With GGA-PBEsol, we obtain for lithium aluminum disulfide in P3m1 (+3% biaxial strain in the (0001) plane) an out-of-plane strain normal to (0001) of -2.415 %.

With GGA-PBEsol, we obtain for In₃Al₄P₃As₄ in R3m (-1.6% biaxial strain in the (0001) plane) an out-of-plane strain normal to (0001) of 0.937 %.